DFT results

crystal & symmetry & case & method & remark & result \\
\hline
a free-standing (101) film of 8 cation layers cut from tetragonal (P42/nmc) Hf0.5Zr0.5O2 & - & indexed on a 3.6 × 3.6 × 5.2 Å cell, Hf and Zr in alternate planes, with 4 H2O taken up on each face per 45 Å² cell & r²SCAN+rVV10 & not checked against measurements & mean QTAIM charge of the cations in cation plane 1 from the surface (top and bottom averaged) 2.68 e; mean QTAIM charge of the cations in cation plane 2 from the surface (top and bottom averaged) 2.68 e; mean QTAIM charge of the cations in cation plane 3 from the surface (top and bottom averaged) 2.68 e; mean QTAIM charge of the cations in cation plane 4 from the surface (top and bottom averaged) 2.68 e \\
gaseous SnMe3Cl & - & name: chlorotrimethyltin & binary-encounter-Bethe (BEB) theory on Hartree-Fock orbitals with an ωB97M-V threshold & not checked against measurements & total EI cross section (70 eV) 16.0 Å²; total EI cross section (100 eV) 15.3 Å²; total EI cross section (200 eV) 11.7 Å²; total EI cross section (500 eV) 6.69 Å²; total EI cross section (1000 eV) 4.00 Å² \\
gallium–ruthenium neutral-atom pair in isolation & - & lowest electronic state found, spin-unrestricted & scalar-relativistic r²SCAN & spin-contaminated, so the true ground state's may differ & difference between the numbers of majority- and minority-spin electrons at 1.8 Å 1; difference between the numbers of majority- and minority-spin electrons at 2 Å 1 \\
electron-attachment-induced OH loss from gas-phase TiCl(OH)$_3$ giving TiCl(OH)$_2$⁻ & - & - & r²SCAN-D4//ωB97X-D3(BJ) & not checked against measurements; a ground state's spin is unsure & thermochemical threshold at 0 K 4.09 eV \\
wurtzite AlN doped with 8.33% Nd on the cation sites & - & stress-free, one quasi-random Al44Nd4N48 cell & LDA & not checked against measurements & a-axis lattice parameter 3.157 Å; c-axis lattice parameter 5.021 Å \\
CH$_3$C(CH)CH$_3$/Mo(110) adsorption system & - & - & r²SCAN+rVV10//rev-vdW-DF2 & the same calculation in rev-vdW-DF2 missed its lab check & E$_f$ (vs. CH$_4$(g), H$_2$(g)) 2.26 eV \\
the reaction Mo(NH)Br2* → Mo(HBr)NBr* on Mo/N-terminated β-Mo2N(001) & - & - & harmonic transition-state theory on optB88-vdW//rev-vdW-DF2 & the same calculation in rev-vdW-DF2 missed its lab check on barriers & decadic logarithm of the forward rate coefficient in s⁻¹ at 200 °C -10.1; decadic logarithm of the forward rate coefficient in s⁻¹ at 300 °C -5.8; decadic logarithm of the forward rate coefficient in s⁻¹ at 400 °C -2.8; log10(k_−1/s⁻¹), reverse step, T = 300 °C 7.8 \\
amorphous SiO$_2$ film surface with an areal OH density of 4.1/nm² & - & reaction [C4H7O2]* + Ru(tmm)(CO)3 → [C4H7O2]Ru(tmm)(CO)2* + CO (Ru(tmm)(CO)3 = tricarbonyl(trimethylenemethane)ruthenium) at a full inhibitor layer of butanoic acid (bound by nPrCOOH + OH* → C4H7O2* + H2O; 3.4 per nm²), less one molecule per cell,, 1.45 nm² cell & HSE06-D3(BJ)//r²SCAN+rVV10 & not checked against measurements; an unconfirmed saddle; one patch of a glass that a learned potential made; the slab has a lower form & transition-state energy relative to the separated reactants 1.10 eV; activation barrier relative to the adsorbed state 1.72 eV \\
the gas-phase ion-pair formation e⁻ + BCpCl2 → BCpCl⁺ + Cl⁻ + e⁻ & - & - & r²SCAN-D4//ωB97X-D3(BJ) & not checked against measurements & thermochemical threshold at 0 K 6.43 eV \\
the gas-phase dissociation SnCl4(SMe2) → SnCl3(SMe2) + Cl & - & - & r²SCAN-D4//ωB97X-D3(BJ) & not checked against measurements & BDE(0 K) 3.32 eV \\
gaseous SOCl & - & name: chlorooxosulfur & binary-encounter-Bethe (BEB) theory on Hartree-Fock orbitals with an ωB97M-V threshold & not checked against measurements & maximum total electron ionization cross section σ$_{max}$ 7.07 Å²; electron kinetic energy at the ionisation cross-section peak (E$_{peak}$) 80 eV \\
SiH2Cl2 adsorbed on amorphous Si2N2O with 1.7 NH2, 3.4 OH and 3.4 NH per nm² & - & coverage 0.85 per nm², intact & r²SCAN+rVV10 & not checked against measurements; one small patch, and a learned potential made the glass; the surface is metastable, as it has a lower form & ΔE$_{ads}$ (negative means binding) -0.50 eV \\
amorphous Ta$_2$O$_5$ film surface with an areal OH density of 4.7/nm² & - & reaction C2H3O2* + H2O → AcOH + OH* at a full inhibitor layer of acetic acid (bound by AcOH + OH* → C2H3O2* + H2O; 3.9 per nm²), 1.27 nm² cell & HSE06-D3(BJ)//r²SCAN+rVV10 & r2SCAN+rVV10 missed its lab check on layers' densities and losses; includes a rearrangement of the surface; one patch of a glass that a learned potential made; the reference surface relaxed to a lower form; the slab has a lower form & activation barrier relative to the adsorbed state 0.21 eV \\
the reaction cyclo[C(CHCH2)CH(O)CHCHCHCH]* → cyclo[C(CHCH)CH(O)CHCHCHCH]* + H* on Ru(10-15) & - & - & optB88-vdW//rev-vdW-DF2 & the same calculation in rev-vdW-DF2 missed its lab check & energy barrier for the surface reaction from the adsorbed initial state 0.91 eV \\
cubic yttria & Ia-3, #206 & point defect V$_{Y}$, charge -2, spin 1/2, on the Y site with 6 O at a mean 2.28 Å, about C1 symmetry, nucleus: Y with 6 O at 2.11 to 2.41 Å, 2.41 Å from the atom with the most spin & HSE & this charge is never the stable one; the isotropic part lacks core polarization & ⁸⁹Y hyperfine A-tensor eigenvalue of smallest magnitude 3.94 MHz; ⁸⁹Y principal hyperfine coupling constant (intermediate in magnitude) 5.79 MHz; yttrium-89 principal hyperfine coupling of greatest magnitude 6.16 MHz \\
non-crystalline InGaZnO$_4$ & - & Zn atom (neighbours O at 1.86, 1.91, 1.99 and 2.11 Å; nearest metal In at 2.97 Å; 2.72 Å from the defect) at interstitial H (charge 0; as H on metal; nearest metals Zn at 1.7 Å, Zn at 2.7 Å, Zn at 2.8 Å, Ga at 2.9 Å and Zn at 3.0 Å) & r²SCAN & a learned potential made the glass; the isotropic part lacks core polarization; this form is never the stable one in HSE06 & isotropic part of the ⁶⁷Zn hyperfine interaction -7.9 MHz; smallest-magnitude principal component of the zinc-67 hyperfine interaction -7.4 MHz; principal ⁶⁷Zn hyperfine coupling constant of intermediate magnitude -7.9 MHz; largest-magnitude ⁶⁷Zn A-tensor principal component -8.3 MHz \\
cubic zinc telluride & - & point defect Al$_{Zn}$ & HSE & spin-orbit coupling matters here, and is left out; a charge may not be stable; this method missed its lab check & charge-state transition level (+/-) referenced to the VBM 2.24 eV; charge-state transition level (+/-) under the CBM 0.08 eV \\
cyclo[CH(O)CHCHCHCH]* → C5H5* + O* on the Rh(111) surface & - & - & rev-vdW-DF2 & not checked against measurements & ΔE$_{rxn}$ (species adsorbed separately) -0.99 eV \\
amorphous multicomponent oxide with In, Ga and Zn cations in a mole ratio of 1:4:1 & - & O atom (of those within 4 Å) whose 1s level changes most at an O vacancy (charge +2) & r²SCAN ΔSCF & not checked against measurements; a learned potential made the glass; some sites include a lasting rearrangement of the glass & 1-standard-deviation spread of the O 1s XPS chemical shift over 8 sites 0.59 eV \\
bare monoclinic ZrO2(-111) & - & surface Zr atom (bonded to 6 O, and to N of the adsorbate; 0.9 Å below the adsorbate-free surface's top heavy atom; one of 3 alike) beside the adsorbed product of the step Hf(NMe2)4 → Hf(NMe2)3* + NMe2*, coverage 0.75 per nm² & r²SCAN on r²SCAN+rVV10 geometries & the product may have lower forms & Bader charge on Zr in the ground state 2.61 e; Bader charge on Zr in the core-hole state, including the charge of the hole 2.62 e; initial-state Zr 3d5/2 CLS range over like atoms (max − min) 0.23 eV \\
bare Cu(111) & - & C atom (bonded to 3 H and C; one of 4 alike) of intact adsorbed SiH3(NiPr2), coverage 1.14 per nm² & r²SCAN on r²SCAN+rVV10 geometries & at best metastable, as a reacted form is lower; the hole is probably overscreened in this small cell & Bader charge on C in the core-hole state, including the charge of the hole -1.11 e; increase in the adsorbate's Bader electron population with the core hole (an overestimate of the charge transfer) 0.45 \\
aqueous SiH(GeH$_3$)(OH)-GeH$_3$ + OH⁻ reaction (Si–Ge cleavage, SiGe cluster model) & - & 3 further explicit waters, etchant at 1 mol/L, associative path & DLPNO-CCSD(T)/CBS//B3LYP-D4 plus ωB97M-V/SMD solvation & this method missed its lab check & ΔG(separated reactants → product complex) at 25 °C -88.8 kJ mol⁻¹ \\
gaseous MoSF⁺ & - & triplet, cation of: fluorosulfidomolybdenum & ωB97X-D3(BJ) & - & harm. freq. (mode 1/3, ascending) 153 cm^-1; harm. freq. (mode 2/3, ascending) 642 cm^-1; harm. freq. (mode 3/3, ascending) 738 cm^-1 \\
the gas-phase dissociative ionization e⁻ + NbF5(AsH3) → NbF5 + AsH3⁺ + 2 e⁻ & - & - & PBE0-D3(BJ)//ωB97X-D3(BJ) & not checked against measurements & thermochemical threshold at 0 K 10.06 eV \\
ZrB2 & P6/mmm & W migration by the vacancy mechanism, on Zr's site, paired with a vacancy of Zr & HSE06 on r²SCAN geometries & not checked against measurements; a hybrid on so coarse a k-mesh is unreliable in a metal; activation energies built on it missed their lab check & migration barrier within the (001) plane 6.90 eV; E$_{saddle}$,max (solute hops) − E$_{min}$ (solute–vacancy pair) 6.90 eV \\
a-Si$_3$N$_4$ with 4.3 NH$_2$/nm² and 4.3 NH/nm² & - & reaction RuCpEt(CO)2 → Ru(C5H5)Et(CO)* + CO (RuCpEt(CO)2 = dicarbonyl(cyclopentadienyl)(ethyl)ruthenium) at a full inhibitor layer of acetic acid (bound by AcOH + NH2* → C2H3O2* + NH3; 4.3 per nm²), less one molecule per cell,, 1.16 nm² cell & HSE06-D3(BJ)//r²SCAN+rVV10 & not checked against measurements; its edge-sharing tetrahedra may be unusually reactive; one patch of a glass that a learned potential made; the slab has a lower form & reaction energy from the separated reactants to the adsorbed products 0.95 eV \\
SiH3SiH2 adsorbed on Si-terminated tetragonal MoSi2(112) precovered with 19.4 Mo per nm² & - & 1.24 nm² cell & rev-vdW-DF2 & a pose with a barely broken bond is lower; an adsorbed state may be short-lived & nearest-neighbour Si_ads–Mo_surf distance 2.51 Å; nearest-neighbour H_ads–Mo_surf distance 1.79 Å; d$_{max}$(Si-H) within the adsorbate 1.83 Å; Si–Si bond length in the adsorbate 2.42 Å \\
amorphous HfO$_2$ film surface with an areal OH density of 6.7/nm² & - & reaction Ru(tmm)(CO)3 → Ru(tmm)(CO)2* + CO (Ru(tmm)(CO)3 = tricarbonyl(trimethylenemethane)ruthenium) at a full inhibitor layer of bis(dimethylamino)dimethylsilane (bound by SiMe2(NMe2)2 + H* → SiC4H12N* + C2H7N; 1.7 per nm²), 1.19 nm² cell, gas at 10 Pa & transition-state theory on optB88-vdW//r²SCAN+rVV10 & not checked against measurements; one patch of a glass that a learned potential made; with estimated vibrations & log₁₀ of the net reaction rate per surface site (s⁻¹) at 150 °C, side reactions ignored -16.4; log₁₀ of the net reaction rate per surface site (s⁻¹) at 250 °C, side reactions ignored -13.4; log₁₀ of the net reaction rate per surface site (s⁻¹) at 350 °C, side reactions ignored -11.3 \\
an O vacancy with added 2 H near the interface of amorphous HfO2 on amorphous In2O3 & - & 5.4 Å into the amorphous HfO2 from interface 1 & r²SCAN & one site in one model; a nearby site is lower; a lower state of another sort isn't counted; a lower structure may be missing; the passivant doesn't stay bonded at the defect; not checked against measurements & total binding energy with respect to 2 isolated H atoms (positive = stable), Fermi level at the a-In$_2$O$_3$ valence band edge 8.62 eV; total energy gain from adding 2 free H atoms, with the Fermi level in the middle of the gap of amorphous In$_2$O$_3$ 7.49 eV; passivation energy gain relative to 2 free H atoms (positive = bound), for the Fermi level at E$_C$ in a-In$_2$O$_3$ 6.37 eV \\
clean TiO$_2$ anatase (101) & - & ordered monolayer of the alcohol C4H10O (R-OH → RO* + H*, R = butyl, H* on a surface anion) & optB88-vdW on rev-vdW-DF2 geometries & this kind of calculation missed its lab check; at one density or more, protons moved, so the layer isn't quite the equation's product & energetically most favorable coverage on a per-molecule basis (out of 2.58, 3.45 and 5.17) 2.58 molecules/nm² \\
bare W(110) & - & tetrakis(dimethylamido)hafnium adsorbed on a full inhibitor layer of ethanethiol (bound by EtSH → C2H5S* + ½ H2; 6.1 per nm²), less one molecule per cell,, 1.48 nm² cell & transition-state theory on r²SCAN+rVV10 & not checked against measurements; with estimated vibrations & 150 °C rate constant for desorption as the intact molecule, as log10(k/s⁻¹) 12.2 \\
RuO$_2$F + F⁻ channel of DEA to gaseous RuO$_2$F$_2$ & - & - & CCSD(T)//ωB97X-D3(BJ) & not checked against measurements; some of this molecule's thresholds have a large triples correction & thermochemical threshold at 0 K -0.28 eV \\